Computed values

Within PBEsol (partly with r2SCAN force constants) + T-matrix and Boltzmann transport, a substitutional Ga impurity at the Zn site (Ga$_\text{Zn}$) in sphalerite ZnSe (q = +1, defect density 1×10²⁰ cm⁻³, without phonon-carrier scattering) (remark: the same calculation in r2SCAN missed its lab check on dopants that give free carriers) is found to have a mean phonon-defect scattering rate from the mass change alone (0.5 THz) of 9.1e-05 ns⁻¹, a mean phonon-defect scattering rate from the mass change alone (1 THz) of 0.0022 ns⁻¹, a mean phonon-defect scattering rate from the mass change alone (1.5 THz) of 0.031 ns⁻¹, a mean phonon-defect scattering rate from the mass change alone (2 THz) of 0.20 ns⁻¹ and a mean phonon-defect scattering rate from the mass change alone (3 THz) of 0.14 ns⁻¹.